unsupported 5-cation-layer ZrO2 (101) slab cleaved from the tetragonal P42/nmc phase, indexed in a 3.6 × 3.6 × 5.2 Å basis, double-sided H2O adsorption, 2 per side per 45 Å² cell by r²SCAN+rVV10 (remark: not checked against measurements) -> avg. bond length (cation layer no. 1 from the surface, top/bottom avg.) 2.130 Å, avg. bond length (cation layer no. 2 from the surface, top/bottom avg.) 2.144 Å, avg. bond length (cation layer no. 3 from the surface, top/bottom avg.) 2.148 Å
a free-standing (-111) film of 5 cation layers cut from monoclinic (P21/c) Hf0.5Zr0.5O2, Hf and Zr in alternate planes, in-plane lattice relaxed, with areas as cut, bare by r²SCAN+rVV10 (remark: not checked against measurements) -> avg. bond length (cation layer no. 1 from the surface, top/bottom avg.) 2.108 Å, avg. bond length (cation layer no. 2 from the surface, top/bottom avg.) 2.128 Å, avg. bond length (cation layer no. 3 from the surface, top/bottom avg.) 2.128 Å
slab model of the monoclinic HfO2 (100) surface (P21/c, free-standing, 6 cation layers), 27 Å² surface cell, 1 H2O added to each of the top and bottom faces by r²SCAN+rVV10 (remark: not checked against measurements) -> avg. bond length (cation layer no. 1 from the surface, top/bottom avg.) 2.103 Å, avg. bond length (cation layer no. 2 from the surface, top/bottom avg.) 2.123 Å, avg. bond length (cation layer no. 3 from the surface, top/bottom avg.) 2.125 Å
free-standing (100)-cut slab of Pbca TiO2 (brookite) containing 6 layers of metal atoms, indices w.r.t. 9.2×5.4×5.1 Å cell, O swapped for 2 F on both sides, 1× per side per 28 Å² by r²SCAN+rVV10 (remark: not checked against measurements) -> avg. bond length (cation layer no. 1 from the surface, top/bottom avg.) 1.875 Å, avg. bond length (cation layer no. 2 from the surface, top/bottom avg.) 1.941 Å, avg. bond length (cation layer no. 3 from the surface, top/bottom avg.) 1.943 Å